Simulation summary

β-trisilicon tetranitride [P6$_{3}$/m, hexagonal], ($\mathrm{C_{Si}}$–$\mathrm{P_{Si}}$) defect complex, charge 0, spin 1/2, about C1 symmetry, nucleus: N with 1 C at 1.44 Å and 2 Si at 1.75 to 1.76 Å, 1.44 Å from the atom with the most spin by r²SCAN on HSE06 geometries => C$_{Q}$(¹⁴N) -3.43 MHz, spin-up minus spin-down electron count in the atom's Voronoi cell 0.054 electrons
wurtzite aluminium nitride [P6$_{3}$mc, hexagonal], ($\mathrm{V_{Al}}$–$\mathrm{V_{N}}$) defect complex, charge +3, spin 3/2, about Cs symmetry, nucleus: N with 4 Al at 1.89 Å, 2.88 Å from the atom with the most spin, mean of 2 alike by r²SCAN on HSE06 geometries (remark: a state with opposed spins is lower; the ground state is unsure) => C$_{Q}$(¹⁴N) 0.26 MHz, spin-up minus spin-down electron count in the atom's Voronoi cell 0.051 electrons
wurtzite gallium(III) nitride [P6$_{3}$mc, hexagonal], $\mathrm{Ga_{i}}$ defect, charge +2, spin 1/2, about C3v symmetry, nucleus: N with 4 Ga at 1.95 to 1.97 Å, 2.73 Å from the atom with the most spin, mean of 3 alike by r²SCAN on HSE06 geometries => C$_{Q}$(¹⁴N) 0.57 MHz, spin-up minus spin-down electron count in the atom's Voronoi cell 0.081 electrons
sinoite (disilicon dinitride oxide), $\mathrm{Fe_{Si}}$ defect, charge -1, spin 5/2, about C1 symmetry, nucleus: N with 2 Si at 1.67 to 1.68 Å and 1 Fe at 1.89 Å, 1.89 Å from the atom with the most spin by PBEsol on HSE06 geometries (remark: the sign means little, as η is near 1) => C$_{Q}$(¹⁴N) -0.93 MHz
h-BN [P63/mmc], interstitial H next to interstitial H, at the measured lattice, charge -1, spin 1/2, about C2h symmetry, nucleus: N with 3 B at 1.43 to 1.49 Å, 2.25 Å from the atom with the most spin, mean of 4 alike by r²SCAN on HSE06 geometries (remark: this charge is never the stable one) => C$_{Q}$(¹⁴N) -0.33 MHz, spin-up minus spin-down electron count in the atom's Voronoi cell 0.037 electrons
monoclinic hafnium dioxide [P2$_{1}$/c, monoclinic], ($\mathrm{N_{O}}$–$\mathrm{H_{i}}$) defect complex, charge +1, spin 1/2, on the O site with 3 Hf at a mean 2.08 Å, about C1 symmetry, nucleus: N with 1 H at 1.03 Å and 3 Hf at 2.17 to 2.50 Å, part of the defect and with the most spin by HSE06 hybrid DFT (remark: this charge is never the stable one; the sign means little, as η is near 1) => C$_{Q}$(¹⁴N) 4.92 MHz, EFG asymmetry (V$_{xx}$ − V$_{yy}$)/V$_{zz}$ 0.90
α-aluminium oxide, ($\mathrm{N_{O}}$–$\mathrm{V_{Al}}$) defect complex, charge -3, spin 1/2, about C1 symmetry, nucleus: N with 3 Al at 1.82 to 1.89 Å, part of the defect and with the most spin by r²SCAN on HSE06 geometries => C$_{Q}$(¹⁴N) 6.14 MHz, spin-up minus spin-down electron count in the atom's Voronoi cell 0.865 electrons